Calculated properties

| Compound | Space group | Case | Functional | Remark | Bulk modulus B0 [GPa] |
|---|---|---|---|---|---|
| ordered MgS0.5Se0.5 | I-42d | - | vdW-DF2 | - | 48 |
| Co2Pd2Fe | I4mm | - | r2SCAN | doubtful: it relaxed to a cell whose proportions differ from the given one's by over 8% | 185 |
| Mo2ZnN | P6_3/mmc | - | PBEsol | - | 236 |
| BiSb3P4Se4 | P1 | - | r2SCAN+D3(BJ) | - | 19 |
| Hf3TaC2N2 | R-3m | - | PET-OMat-S (machine-learned potential) | - | 262 |
| Ti3MoGa2 | Cmmm | - | r2SCAN | - | 149 |
| RbTlZn2Bi2 | P-3m1 | - | r2SCAN | - | 25 |
| Mg7NiO8 | P4/mmm | - | rigid-ion Morse (force field) | - | 172 |
| Ga6Te2Se3S | P3m1 | - | r2SCAN+D3(BJ) | - | 31 |
| SrAgAs | I4_1md | - | PBEsol | - | 58 |
| Ti2VSn | P4_2/mmc | - | PBEsol | - | 129 |
| RhSi2 | Fm-3m | - | r2SCAN | - | 173 |
| Ba5Ga6 | P-6m2 | cell parameters taken from Ba5Al6 | HSE06 | - | 24 |
| Sc4RhCo2Zn | R-3m | - | PET-OMat-S (machine-learned potential) | - | 104 |
| CdCoC4N4Se4 | I-4 | - | MACE-MPA-0 (machine-learned potential) | doubtful: it relaxed to a cell whose proportions differ from the given one's by over 8% | 4 |
| NbCo4Al | F-43m | - | PBEsol | - | 241 |
| Zr2TiAg3 | P4/mmm | - | PBEsol | - | 116 |
| Y4PdGa3 | Imm2 | - | SevenNet-l3i5 (machine-learned potential) | - | 69 |
| Nb2Ti3V4 | P-3m1 | - | PBEsol | - | 155 |
| Ti3FeTe6 | R-3 | - | PET-OMat-S (machine-learned potential) | - | 46 |
| La2NOCl | P3m1 | - | PBEsol | - | 72 |
| PtPdTe3Se | P3m1 | - | PBEsol | - | 70 |
| ordered CoSi0.5Ge0.5 | P2_1 | cell parameters taken from Ru2SiGe | PBEsol | - | 41 |
| In7PAs6 | R3m | - | MACE-MPA-0 (machine-learned potential) | - | 55 |
| Al7GaP2As6 | Pmm2 | - | PET-MAD-S 1.6 (machine-learned potential) | - | 70 |
| Al5P2As2Sb | R3m | - | PET-OMAD-S (machine-learned potential) | - | 68 |
| SrPb3Po4 | Pm-3m | - | PBEsol | - | 39 |
| SrMoSe3 | Pm-3m | - | PBEsol | - | 81 |
| Mn4Rh4Ir3RuSi4 | P-43m | - | MACE-MPA-0 (machine-learned potential) | - | 231 |
| Y3La3Ta2O14 | C2 | - | MACE-MPA-0 (machine-learned potential) | - | 124 |
| SrMgZnSi2 | P4_2/mmc | - | PBEsol | - | 61 |
| Fe5Ge2Si | Fmmm | - | PET-OMat-S (machine-learned potential) | not the ground state | 219 |